Simulation summary

| crystal | symmetry | theory | largest g<sub>33</sub> over all crystal orientations [mV m/N] | max. k_t² [%] | k²_max (thickness-shear mode) [%] | maximum energy harvesting figure of merit e<sub>31</sub>,f²/ε [GPa] |
|---|---|---|---|---|---|---|
| Cr<sub>3</sub>Mg<sub>2</sub>O<sub>8</sub> | P6<sub>3</sub>mc, #186 | r²SCAN, with HSE06's ε∞ | 46.2 | 1.1 | 1.6 | 3.0 |